LuWC2 in Fd-3m by r²SCAN => shear elastic modulus 194 GPa, Young's modulus of elasticity 465 GPa
Rb3GdSc2O6 in P6322 by r²SCAN => shear elastic modulus 55 GPa, Young's modulus of elasticity 139 GPa